Calculated properties

formula	space group	theory	E_form [eV per atom]
Hf-Ta-Ti-Cr compound Hf2TaTiCr8	P-4m2, no. 115	MACE-MPA-0 (machine-learned potential)	-0.12